LDA predicts that a sheet of In2S3 [Pbam] (2 layers) has a hole mass (harmonic mean over directions) of 0.544 m_e.
PBEsol predicts that TaNO [C2/m] (remark: doubtful) has a hole mass (harmonic mean over directions) of 1.058 m_e.
r2SCAN gives Cd8SeSTe6 [Pm, monoclinic] a hole mass (harmonic mean over directions) of 0.218 m_e and an energy of mixing from Cd4STe3 and Cd4SeTe3 in the R3m structure of -0.382 meV/atom.
HSE06 predicts that Sn2BO3Br [P321] has a hole mass (harmonic mean over directions) of 0.977 m_e.
r2SCAN+D4 gives CdAlSbSe [R3m, rhombohedral] a hole mass (harmonic mean over directions) of 0.216 m_e.
PBEsol predicts that SrSbO2Cl [P2_1/m, monoclinic] has a hole mass (harmonic mean over directions) of 1.300 m_e, a shear modulus (Hill average) of 18.20 GPa, a Young's modulus (Hill average) of 47.19 GPa, a Poisson's ratio (Hill average) of 0.297 and a longitudinal speed of sound in a polycrystal of 3.778 km/s.
PBEsol predicts that Zn5CdS5Se [P2, monoclinic] has a hole mass (harmonic mean over directions) of 0.326 m_e, a shear modulus (Hill average) of 29.84 GPa, a Young's modulus (Hill average) of 78.77 GPa, a highest zone-centre vibration of the computed cell of 322.3 cm⁻¹, an energy of mixing from Zn6S5Se and Cd6S5Se in the C222 structure of 8.512 meV/atom and a Poisson's ratio (Hill average) of 0.320.
HSE06+D3 gives ScSeCl [Pmmn, orthorhombic] (remark: doubtful) a hole mass (harmonic mean over directions) of 0.547 m_e.
LDA predicts that GaSiO3 [P-31m, trigonal] (remark: doubtful) has a hole mass (harmonic mean over directions) of 0.716 m_e.
r2SCAN+SOC predicts that In2Ga2BAs5 [Cm, monoclinic] has a hole mass (harmonic mean over directions) of 0.078 m_e.
r2SCAN+rVV10 gives GeBiSbTe4 [Pm, monoclinic] a hole mass (harmonic mean over directions) of 0.570 m_e.
r2SCAN predicts that KScSeS [C2/m, monoclinic] has a hole mass (harmonic mean over directions) of 0.458 m_e, a shear modulus (Hill average) of 31.40 GPa, a Young's modulus (Hill average) of 77.51 GPa, a Poisson's ratio (Hill average) of 0.234, a longitudinal speed of sound in a polycrystal of 5.238 km/s and a transverse speed of sound in a polycrystal of 3.085 km/s.
r2SCAN gives Mg4TaNbO9 [P3c1, trigonal] (remark: doubtful) a hole mass (harmonic mean over directions) of 1.328 m_e.
r2SCAN+D3(BJ) predicts that a two-dimensional structure of ZrGeSeTe3 [Cmc2_1, orthorhombic] (1 ML) has a hole mass (harmonic mean over directions) of 0.433 m_e.
r2SCAN gives InGaAl8P8Sb2 [C2, monoclinic] a hole mass (harmonic mean over directions) of 0.338 m_e and an energy of mixing from InAl4P4Sb and GaAl4P4Sb in the Imm2 structure of 1.242 meV/atom.
r2SCAN+D3(BJ) gives Cd2HgS2Se [Imm2, orthorhombic] a hole mass (harmonic mean over directions) of 0.224 m_e.
r2SCAN+D3(BJ) gives ZrHf2SeS5 [Cm] a hole mass (harmonic mean over directions) of 0.761 m_e, a shear modulus (Hill average) of 26.08 GPa, a Young's modulus (Hill average) of 63.59 GPa, an energy of mixing from ZrHf2Se6 and ZrHf2S6 in the P-31m structure of 1.380 meV/atom and a Poisson's ratio (Hill average) of 0.219.
LDA predicts that a two-dimensional structure of SnPS3 [R-3, rhombohedral] (2 layers thick) has a hole mass (harmonic mean over directions) of 0.485 m_e.
r2SCAN+D3(BJ)-ATM gives Al3B5N5P3 [Cm, monoclinic] a hole mass (harmonic mean over directions) of 0.467 m_e.
PBEsol predicts that In2Al2P3Sb [Cm] has a hole mass (harmonic mean over directions) of 0.193 m_e.
HSE06 predicts that ordered Mg0.5Zn0.5S [Cm, monoclinic] has a hole mass (harmonic mean over directions) of 0.566 m_e.
WC predicts that Ca8BiSbTe4Br2 [C222, orthorhombic] has a hole mass (harmonic mean over directions) of 0.267 m_e.
PBEsol gives AlB2PAs2 [Imm2, orthorhombic] a hole mass (harmonic mean over directions) of 0.261 m_e, a shear modulus (Hill average) of 82.57 GPa, a Young's modulus (Hill average) of 200.2 GPa, a Poisson's ratio (Hill average) of 0.212 and a Vickers hardness (empirical estimate) of 12.47 GPa.
PBEsol gives BaYAgSSe2 [Cmcm, orthorhombic] a hole mass (harmonic mean over directions) of 0.391 m_e.